Task: estimate the DFT (PBEsol) result for P substituting for C in zinc-blende GeC in F-43m (6.25% P) (remark: doubtful).
Answer: total magnetization of the cell 0.109 μB and maximum local spin moment 0.002 μB

Task: estimate the r2SCAN meta-GGA result for a lead atom occupying a sodium lattice site (PbNa) in rock-salt sodium bromide in No. 225 (1 out of 16).
Answer: total magnetization of the cell 1 μB and maximum local spin moment 0.479 μB

Task: estimate the DFT (PBEsol) result for an aluminum atom occupying a tin lattice site (AlSn) in a sheet of SnSb2Te4 (biaxially strained in plane by +1%, doped at 1 in 4) (remark: doubtful: the moment doesn't fit the electron count, so bands are partly filled on this k-mesh).
Answer: total magnetization of the cell 0.778 μB and maximum local spin moment 0.088 μB

Task: estimate the HSE06 hybrid DFT result for a neutral arsenic vacancy (VAs) in KZnAs in No. 194 (24-site supercell) (remark: doubtful).
Answer: total magnetization of the cell 0.500 μB and maximum local spin moment 0.035 μB

Task: estimate the HSE06 hybrid DFT result for a zinc atom occupying an indium lattice site (ZnIn) (next to 1 In and 3 Te) in In2Ga2STe3 in No. 156 (1 out of 8) (remark: doubtful).
Answer: total magnetization of the cell 0.500 μB and maximum local spin moment 0.092 μB

Task: estimate the DFT (PBEsol) result for a neutral aluminum vacancy (VAl) (4-fold site) in mullite-type Bi2Al4O9 (30-site supercell).
Answer: total magnetization of the cell 3 μB and maximum local spin moment 0.551 μB

Q: What does DFT (PBEsol) give for a tungsten atom occupying a tantalum lattice site (WTa) in Li5TaO5 in No. 12 (1 out of 6)?
A: The total magnetization of the cell is 1 μB.

Task: estimate the DFT-LDA result for a neutral Al-on-As antisite (next to 1 Al and 3 Ga) in Ga2AlAs3 in P21 (24-atom cell) (remark: doubtful).
Answer: total magnetization of the cell 0.006 μB

Q: What does DFT (PBEsol) give for an iron atom occupying a silicon lattice site (FeSi) in GeSiO4 in No. 20 (1 out of 4)?
A: The total magnetization of the cell is 3.999 μB and the maximum local spin moment is 3.028 μB.

Task: estimate the DFT-LDA result for a neutral S-on-Sb antisite (site 2 of 2) in a sheet of GeSb2S4 (28-atom cell) (remark: doubtful).
Answer: total magnetization of the cell 0.000 μB and maximum local spin moment 0.000 μB

Q: What does PBE+D3(BJ) give for a niobium atom occupying a tin lattice site (NbSn) (next to 6 Se) in Sn2SSe3 in No. 164 (Nb doping level: 8.33%) (remark: doubtful)?
A: The total magnetization of the cell is 0.247 μB and the maximum local spin moment is 0.075 μB.

Task: estimate the DFT (PBE) result for a niobium atom occupying a molybdenum lattice site (NbMo) in a sheet of moly disulfide (MoS2) (1 out of 12) (remark: doubtful).
Answer: total magnetization of the cell 0.464 μB and maximum local spin moment 0.035 μB